MnCu₄S₅ in #82 / DFT-PBEsol (remark: doubtful: the smearing may have much effect on the result) / magnetic moment per atom 0.10 μB per atom
Ir₇Fe₂ in #162 / DFT-HSE06 (remark: not the ground state) / magnetic moment per atom 0.91 μB per atom
PtCo₅ in #189 / DFT-HSE06 / magnetic moment per atom 1.68 μB per atom
MgRuCo₂C in #123, biaxial ε∥ = +3%, (001) plane / PBEsol+SOC / magnetic moment per atom 0.39 μB per atom